Ta substituting for Sn in SnGe in R-3m (1 in 14) was studied in PET-OMat-S (machine-learned potential), where its substitution energy equals 2.70 eV.
Within DFT-PBEsol, bcc Ta is found to have a density of states within about 0.4 eV of the Fermi level of 1.273 states/eV per atom, a Drude plasma energy (mean over directions) of 9.104 eV and a resistivity times mean free path, ρλ (mean over directions) of 4.129 10⁻¹⁶ Ω m². Measurements on it find a plasma energy of 6.2 eV.
Within PBE+D3(BJ), an isolated sheet of Sb4Se3Te3 in Pmn2_1, orthorhombic (2 ML) (remark: doubtful) is found to have a theoretical smallest direct gap of 0.395 eV.
Within PET-OMAD-S (machine-learned potential), Y2ScAlN4 in R3m, rhombohedral is found to have an energy of formation of -1.66 eV per atom.
Ga incorporated on the Zn sublattice (site 4 of 4) in BeZn4SeTe4 in Cm, monoclinic (sublattice concentration 1/12) was studied in DFT-PBEsol, where its lattice constant a equals 7.257 Å, its lattice constant b equals 4.187 Å, its lattice constant c equals 17.28 Å, its mean distance from the doped site to its 4 nearest neighbours equals 2.694 Å and its change in volume per atom equals 1.312 %.
Within DFT-r2SCAN, the neutral Hf vacancy in a sheet of HfSnS2Se2 (36 atoms/cell) (remark: doubtful) is found to have a density of states within about 0.4 eV of the Fermi level of 0.097 states/eV per atom.
A sheet of C in R-3m (4 layers) was studied in rev-vdW-DF2, where its cleavage energy equals 0.40 J/m².
Within PET-OMAD-S (machine-learned potential), a tetragonal WSi2(110) slab in I4/mmm, tetragonal (4.6 Å thick) is found to have a surface energy of 2.31 J/m².